compound	space group	case	theory	remark	result
silanol-terminated SiO2 (α-cristobalite, (101) face) with 4.9 single ≡Si–OH sites per nm²	-	N atom (in C12H33N4Ti; bonded to H, 2 C and Ti) of reacted Ti(NEtMe)4 (turned into C12H33N4Ti (with H from the slab, on O)), coverage 0.61 × 10¹⁴ cm⁻²	HSE06 ΔSCF on r²SCAN+rVV10 geometries	not checked against measurements; other products may be lower	core-level N 1s binding-energy shift (relative to N bonded to 2 C and Ti in gaseous Ti(NEtMe)4) 2.53 eV
ZrHfO4	Pc, monoclinic	N_O defect, polar orthorhombic phase, Hf and Zr in alternate (001) planes, charge +3, on the O site with 2 Zr at 2.04 to 2.16 Å and 1 Hf at 2.13 Å, atom: N with 2 O at 1.45 to 1.46 Å, 1 Zr at 2.18 Å and 2 Hf at 2.19 to 2.78 Å, part of the defect	HSE06 ΔSCF on r²SCAN geometries	such values missed their lab check	N 1s XPS chemical shift vs. N on the O site (q = -1) 6.40 eV
GaN	-	v_N-Sn_Ga associate, charge 0, atom: N with 3 Ga at 1.96 to 1.98 Å and 1 Sn at 2.17 Å, 2.2 Å from the defect	r²SCAN ΔSCF	such values missed their lab check	N 1s XPS chemical shift relative to the defect-free host 0.11 eV; initial-state term of ΔEB(N 1s) (defective minus perfect crystal) 0.34 eV; final-state term of the N 1s CLS (referenced to the defect-free bulk) -0.23 eV
beta-Si3N4	-	N_Si defect, charge -1, atom: N with 2 Si at 1.62 to 1.63 Å, 1.8 Å from the defect	r²SCAN ΔSCF	such values missed their lab check	N 1s binding energy shift with respect to the corresponding site in the pristine bulk -3.02 eV; ΔEB(N 1s) relative to the perfect-crystal N site average -3.33 eV; initial-state N 1s binding-energy shift with respect to the corresponding site in the pristine crystal -2.76 eV; ΔEB(N 1s) due to final-state effects (vs. the same site in the pristine host) -0.26 eV
OH-terminated MgO(111) with a bridging OH density of 13.1 nm⁻²	-	N atom (in C6H18HfN3; bonded to 2 C and Hf; accepting an H bond from O; one of 3 alike) of the adsorbed product of the step O-H* + Hf(NMe2)4 → O-Hf(NMe2)3* + HNMe2, coverage 1.09 × 10¹⁴ cm⁻²	HSE06 ΔSCF on r²SCAN+rVV10 geometries	not checked against measurements; the product may have lower forms	N 1s CLS vs. the N site with one Hf and 2 C as bonded neighbours in gas-phase TDMAHf -2.70 eV
bare, unpassivated (0001) surface of the α polymorph of Al2O3	-	N atom (in C3H8N; bonded to 2 C, and to Al of the surface) of the adsorbed product of the step Hf(NEtMe)4 → Hf(NEtMe)3* + NEtMe*, coverage 0.73 × 10¹⁴ cm⁻²	r²SCAN ΔSCF on r²SCAN+rVV10 geometries	not checked against measurements; the product may have lower forms	N 1s binding energy shift vs. N bound to 2 C and Hf in gaseous TEMAH -1.35 eV; initial-state contribution to the N 1s core-level shift relative to N bonded to 2 C and Hf in gas-phase Hf(NEtMe)4 -1.08 eV; final-state term ΔE_final of the N 1s binding-energy shift from N with 2 C and one Hf as nearest neighbours in Hf(NEtMe)4 vapour -0.27 eV
SiO2 on Si3N4	-	N atom (bonded to 3 Si at 1.72 to 1.91 Å; 1.9 Å from the defect's centre; 5.0 Å into the amorphous Si3N4 from the interface) at a Si dangling bond (backed by three N) (charge -1; 6.9 Å into the amorphous Si3N4 from the interface) in a stack	PBEsol ΔSCF on HSE06 geometries	atoms' shifts narrowly missed their lab check; one small model of the interface	N 1s chemical shift from the average binding energy in the bulk-like region of the amorphous Si3N4 in the absence of the defect -1.10 eV; N 1s ΔBE (initial-state part, ref. mean BE inside a-Si3N4 without the defect) -0.78 eV; final-state term in ΔEB(N 1s), taking the interior mean of the defect-free amorphous Si3N4 as zero -0.32 eV
Si3N4/Al0.25Ga0.75N (polar faces)	-	N atom (bonded to 1 N at 1.61 Å and 3 Si at 1.74 to 1.99 Å; 1.6 Å from the defect's centre; 4.7 Å into the amorphous Si3N4 from the interface at the metal face (0001) of Al0.25Ga0.75N) at an N dangling bond (backed by two Si) (charge +1; 3.5 Å into the amorphous Si3N4 from the interface at the metal face (0001) of Al0.25Ga0.75N) in a stack	r²SCAN ΔSCF on HSE06 geometries	atoms' shifts narrowly missed their lab check; one small model of the interface	N 1s BE shift vs. the same atom without the defect 2.73 eV
hydroxylated monoclinic HfO2(-111), with 2.3 terminal OH and 2.3 bridging OH per nm²	-	N atom (in C7H11HfN; bonded to 2 C and Hf, and to Hf of the surface) of the adsorbed product of the step O-H* + O-Hf(C5H5)(NMe2)2* → (O)2Hf(C5H5)(NMe2)* + HNMe2 (earlier: HfCp(NMe2)3 binds at O-H and loses NMe2 as HNMe2), coverage 0.76 per nm²	PBEsol ΔSCF on r²SCAN+rVV10 geometries	not checked against measurements; the product may have lower forms	N 1s BE shift with respect to N attached to 2 C and one Hf in the free CpHf(NMe2)3 molecule 0.06 eV
AlN	-	Sc_Al defect, charge 0, atom: N with 3 Al at 1.86 to 1.88 Å and 1 Sc at 2.04 Å, 2.0 Å from the defect	HSE06 ΔSCF on r²SCAN geometries	such values missed their lab check	N 1s XPS chemical shift relative to the defect-free host -0.38 eV
Si3N4-on-silicon system with (111) substrate orientation	-	N atom (bonded to 2 Si at 1.65 to 1.67 Å with an angle of 120°; 0.0 Å from the defect's centre; 0.8 Å into the amorphous Si3N4 from the interface) at an N dangling bond (backed by two Si) (charge -1; 0.8 Å into the amorphous Si3N4 from the interface) in a stack	HSE06 ΔSCF	atoms' shifts narrowly missed their lab check; one small model of the interface	N 1s BE shift vs. the same atom without the defect -2.81 eV
TiN(001)/monoclinic ZrO2(010)/TiN(001) capacitor with excess oxygen (5.5 atoms/nm²)	-	N atom (bonded to 4 Ti at 1.98 to 2.18 Å; 2.2 Å from the defect's centre; in the electrode's outer plane) at a Ti vacancy (in the electrode's outer plane) in a stack	r²SCAN ΔSCF	atoms' shifts narrowly missed their lab check; one small model of the interface; includes a wider rearrangement of the stack; atoms move off their sites	N 1s BE shift vs. the same atom without the defect -0.50 eV
bare Si(100), with buckled dimers (p(2×2))	-	N atom (in C6H18N3Sn; bonded to 2 C and Sn) of reacted Sn(NMe2)4 (split into C6H18N3Sn (on Si) and C2H6N (on Si)), coverage 0.85 per nm²	HSE06 ΔSCF on r²SCAN+rVV10 geometries	not checked against measurements; other products may be lower	ΔBE(N 1s) relative to N bound to 2 C and Sn in TDMASn vapor -0.34 eV
diamond (C)	-	O_C-N_C associate, charge -1, atom: N with 3 C at 1.44 to 1.46 Å, part of the defect	PBEsol ΔSCF on r²SCAN geometries	such values missed their lab check	N 1s XPS chemical shift vs. N on the C site (q = +1) -4.99 eV
bare cubic TaN(100), distorted	-	N atom (bonded to N, and to Ta of the surface) of intact adsorbed N2O, coverage 0.65 per nm²	PBEsol ΔSCF on r²SCAN+rVV10 geometries	not checked against measurements; the thin slab distorts; the surface is metastable, as it has a lower form; the slab is probably too thin, so it may be 0.4 eV off; at best metastable, as a reacted form is lower	change in N 1s binding energy from that of N bonded to N in N2O vapour, after adding the surface's pre-adsorption work function -7.62 eV
pristine RuAl(110)	-	N atom (bonded to 2 C and Sn; one of 2 alike) of intact adsorbed Sn(NMe2)4, coverage 1.00 × 10¹⁴ cm⁻²	PBEsol ΔSCF on r²SCAN+rVV10 geometries	not checked against measurements; partly dissociated, with a bond stretched by over 18%; at best metastable, as a reacted form is lower	N 1s BE shift vs. N bonded to 2 C and Sn in Sn(NMe2)4(g) (WF of adsorbate-free surface added) -0.83 eV
clean (-111) face of ZrO2 in the monoclinic phase	-	N atom (bonded to 2 C and Hf; one of 2 alike) of intact adsorbed Hf(NEtMe)4, coverage 0.75 × 10¹⁴ cm⁻²	HSE06 ΔSCF on r²SCAN+rVV10 geometries	not checked against measurements	N 1s binding energy shift vs. N bound to 2 C and Hf in gaseous TEMAH -0.72 eV
clean Si-Co-Si trilayer-terminated CoSi2(111)	-	N atom (bonded to 2 H and N) of intact adsorbed N2H4, coverage 0.91 × 10¹⁴ cm⁻²	r²SCAN ΔSCF on r²SCAN+rVV10 geometries	not checked against measurements	EB(N 1s) + Φ(adsorbate-free surface) − EB(N 1s, N bonded to 2 H and N in N2H4 gas) -0.82 eV; initial-state part of the N 1s XPS chemical shift relative to nitrogen with 2 H and one N as bonded neighbors in N2H4 vapor (work function of the surface before adsorption added) 2.22 eV; final-state term of the N 1s CLS (ref. N bound to 2 H and N in N2H4 gas, adsorbate-free surface WF added) -3.04 eV
bare GaAs(110)	-	N atom (bonded to 2 C and Si, and to Ga of the surface) of intact adsorbed SiMe3(NMe2), coverage 0.74 per nm²	HSE06 ΔSCF on r²SCAN+rVV10 geometries	not checked against measurements	XPS chemical shift of N 1s with respect to N bonded to 2 C and one Si in gaseous (dimethylamino)trimethylsilane 0.71 eV
clean Rh(111)	-	N atom (bonded to 2 C and Hf) of intact adsorbed Hf(NMe2)4, coverage 1.01 × 10¹⁴ cm⁻²	RPBE ΔSCF on r²SCAN+rVV10 geometries	not checked against measurements; the hole is probably overscreened in this small cell; a charge-transfer final state, so the main line may lie higher	N 1s core-electron binding energy shift (ΔCEBE) from N attached to 2 C and one Hf in an isolated Hf(NMe2)4 molecule after adding the work function of the surface without adsorbate -0.01 eV
Ge	-	H_i-N_Ge associate, at the measured lattice, charge 0, atom: N with 1 H at 1.06 Å and 3 Ge at 2.08 Å, part of the defect	HSE06 ΔSCF on r²SCAN geometries	such values missed their lab check; one k-point can split like atoms by about 0.3 eV	N 1s XPS chemical shift vs. N on the Ge site (q = -1) 1.29 eV
ZnO	-	N_O-In_Zn associate, charge 0, atom: N with 3 Zn at 1.93 Å and 1 In at 2.04 Å, part of the defect	HSE06 ΔSCF on r²SCAN geometries	such values missed their lab check	N 1s XPS chemical shift vs. N on the O site (q = -1) 1.02 eV
c-BN	-	v_N-O_N associate, charge 0, atom: N with 4 B at 1.51 to 1.56 Å, 4.7 Å from the defect	PBEsol ΔSCF on r²SCAN geometries	such values missed their lab check	N 1s XPS chemical shift relative to the defect-free host -0.44 eV
clean Ru(0001)	-	N atom (in C2H6N; bonded to 2 C, and to Ru of the surface) of reacted W(NtBu)2(NMe2)2 (split into C10H24N3W (on Ru) and C2H6N (on Ru)), coverage 0.63 × 10¹⁴ cm⁻²	PBEsol ΔSCF on r²SCAN+rVV10 geometries	not checked against measurements; other products may be lower	core-level N 1s binding-energy shift (relative to N bonded to 2 C and W in gaseous W(NtBu)2(NMe2)2, after adding the adsorbate-free surface's work function) -0.68 eV
clean Cu(111)	-	N atom (bonded to 2 H and C, and to Cu of the surface; one of 2 alike) of intact adsorbed ethylenediamine, coverage 1.14 × 10¹⁴ cm⁻²	r²SCAN ΔSCF on r²SCAN+rVV10 geometries	not checked against measurements	core-level N 1s binding-energy shift (relative to N bonded to 2 H and C in gaseous ethylenediamine, 1.47 Å from its heavy neighbour, after adding the adsorbate-free surface's work function) -0.17 eV; initial-state part of the N 1s shift (relative to N bonded to 2 H and C in gaseous ethylenediamine, 1.47 Å from its heavy neighbour, after adding the adsorbate-free surface's work function) 2.84 eV; final-state (screening) part of the N 1s shift (relative to N bonded to 2 H and C in gaseous ethylenediamine, 1.47 Å from its heavy neighbour, after adding the adsorbate-free surface's work function) -3.01 eV